DFT results

[DFT (PBEsol)] ordered Rb0.5K0.5AuSe (P-3m1): volume per atom = 28 Å^3/atom
[SevenNet-l3i5 (machine-learned potential)] NiRu2Mo (P-6m2): formation enthalpy = 0.1 eV/atom
[DFT (PBEsol)] AlGa2AuAs4 (I-42m): electronic density of states near the Fermi level (within about 0.2 eV) = 0.439 states/eV per atom, C11 = 69.18 GPa, C12 = 71.14 GPa, C13 = 62.77 GPa, C33 = 105.0 GPa, C44 = 24.29 GPa
[DFT (r2SCAN)] ZnBeO2 (I-42d), +0.5% equibiaxial strain in (100): lattice constant c = 7.972 angstrom, D_calc = 4.878 g/cc, mean nearest-neighbour distance = 1.741 angstrom, smallest first-neighbour distance of beryllium = 1.663 angstrom, maximum distance from Be to its first-shell neighbors = 1.666 angstrom, strain perpendicular to the (100) plane = -0.528 %
[DFT (r2SCAN)] Ca2LaLu (P4mm): formation enthalpy = 0.1 eV/atom
[MACE-MPA-0 (machine-learned potential)] InGa5B2Sb8 (R3m): C44 = 20.66 GPa, ν (Hill average) = 0.307, Vickers hardness (empirical model) = 3.478 GPa, longitudinal wave speed cL in a polycrystal = 3.884 km/s, shear sound speed (polycrystalline) = 2.049 km/s, θD from elastic constants = 225.7 K
[DFT (LDA)] ZnHgBeSe3 (Imm2): formation enthalpy = -0.5 eV/atom
[hybrid DFT (HSE06)] IrNaS2 (R-3m), at the lattice parameters of AgIrS2: theoretical smallest direct gap = 1.718 eV